Calculated properties

We ran r2SCAN on Ca1 La3 Na1 O6 (R-3c, No. 167) and found that its formation energy from the elements is -3.25 eV atom⁻¹.
When Hf4 O24 Sr6 Ti5 (Cm, No. 8) is calculated with r2SCAN, the incompressibility is 164 GPa.
When Br6 Ge1 Zn1 (C2/c, No. 15) is calculated with r2SCAN, the modulus of rigidity (G) is 2 GPa and the tensile modulus is 5 GPa.
When S4 Si1 V2 (Pnma, No. 62) (double counting: following, kelvin: 600) is calculated with r²SCAN+DMFT at 600 K, paramagnetic, the paramagnetic DMFT band gap is 1.8 eV, the largest persistent on-site moment along one axis in the paramagnetic DMFT solution is 2.92 Bohr magnetons and the largest instantaneous local magnetic moment along one axis from DMFT is 3.06 Bohr magnetons.
We ran r2SCAN on the (0001) surface of BiScTeO6 (P-31c) and found that its surface energy per unit area is 0.65 J m-2.
When O4 Ti1 Zr1 (P2/c, No. 13) is calculated with r2SCAN, the crystallographic density D_x is 5.30 g/cm^3, the energy above the convex hull of competing phases is 5 meV/atom and the crystal binding energy relative to isolated atoms is 7.15 eV atom⁻¹. In experiments on O4 Ti1 Zr1 (orthorhombic, Pbcn), the density is 5.06 g/cm³.
When Ba2 Na2 O3 (R-3m, No. 166) is calculated with r²SCAN+rVV10, the calculated bandgap energy is 3.15 eV.
We ran r²SCAN+rVV10 on HgZnGa3As3Se2 (C2) and found that its formation energy from the elements is -0.46 eV atom⁻¹.
When Ba3 O8 (C2/m, No. 12) is calculated with r2SCAN, the energetic preference for ferromagnetism over the lowest-lying alternative ordering is -7 meV per magnetic atom.
When the (001) facet of Al1 Li2 O4 Pr1 (I-42m, No. 121) is calculated with r2SCAN, the surface energy per unit area is 1.09 J m-2.
When C2 N3 Ti8 (C2/m, No. 12) is calculated with r2SCAN, the formation energy from the elements is -1.32 eV atom⁻¹.
When La2 O4 Pt1 (I4/mmm, No. 139) is calculated with r2SCAN, the crystallographic density D_x is 8.51 g/cm^3, the energy above the convex hull of competing phases is 79 meV/atom and the crystal binding energy relative to isolated atoms is 6.32 eV atom⁻¹.